Calculated properties

WC predicts that In4AsP3 (P-43m) (remark: doubtful: it includes the strain energy of another functional's geometry) has a mixing energy relative to InP and InAs in the F-43m structure of 4.830 meV/atom.